Co2 Si1 Zr2 in Cmmm, No. 65 | r²SCAN | logarithmic volume derivative of the magnetic moment: 3.59 | bulk modulus under hydrostatic loading: 121 GPa
Ta2RhIrSn2 in Pm | r2SCAN shifted to the HSE06 gap | n(589 nm) nearly ⊥ ab: 5.09 | RI at 589 nm (vibration direction 8° from a): 5.10 | index of refraction for b-polarized light (589 nm): 5.10
Ru1 Si1 Ta1 in Ima2, No. 46 | r²SCAN | abs. cross section per particle volume (small sphere in water, 400–700 nm): 9.8 μm²/μm³ | abs. cross section per particle volume (small sphere in water, 700–1350 nm): 3.9 μm²/μm³
Ti3NiIr2Ga3 in P-62m | r²SCAN | mean atomic volume: 14.5 Å3/atom
Br6 In1 Sr1 Y1 in P-31c, No. 163 | r2SCAN+rVV10 | ab-plane hole mass: 0.78 m_0 | hole effective mass along [001]: 0.79 m_0
O7 Ru1 Sm3 in Amm2, No. 38 | r²SCAN | mean atoms-in-molecules (AIM) charge on Sm: 2.21 e | mean atoms-in-molecules (AIM) charge on Ru: 2.13 e | mean atoms-in-molecules (AIM) charge on O: -1.25 e
Eu1 In1 Ni5 in R-3m, No. 166 | r²SCAN | electric field gradient V_zz at In: -2.20 ×10²¹ V/m² | EFG asymmetry parameter η at the In site: 0.00 | abs(C_Q) for In: 41.1 MHz | highest zero-field quadrupole resonance frequency of the In nuclei: 6.85 MHz
As2 Pd3 in Ibam, No. 72 | r²SCAN | Pd 4d PDOS at E_F (states/eV/Pd atom): 0.25 | As 4s PDOS at E_F (states/eV/As atom): 0.036 | As 4p PDOS at E_F (states/eV/As atom): 0.47
Ce1 Nb2 O8 V1 in Cmmm, No. 65 | r2SCAN+U | magnetic polarization J: 0.23 T | spin polarisation at the Fermi level: 100 %
Fe1 O6 Rh1 Te1 in P4₂nm, No. 102 | r2SCAN+U | m_e* in the ab plane: 0.82 m_0 | effective electron mass in the c direction: 1.4 m_0
V2RhIr9 in P4/mmm | HSE06 | calculated VBM–CBM gap: 0.00 eV
Li5 O6 U1 in C2/m, No. 12 | r²SCAN | D(E_F) with spin-orbit interaction: 0.55 per eV per atom